Calculated properties

1. monoclinic As₂Se₃ (No. 14), Pt-for-As substitution, 4e Wyckoff site, 3 Se neighbours, mean distance 2.42 Å: DD-RSH-CAM distance from the Pt atom to its nearest neighbour, Se (charge -2) 2.39 Å, displacement of the Pt atom from the lattice site (charge -2) 1.85 Å, distance from the Pt atom to its nearest neighbour, Se (charge -3) 2.39 Å, displacement of the Pt atom from the lattice site (charge -3) 1.22 Å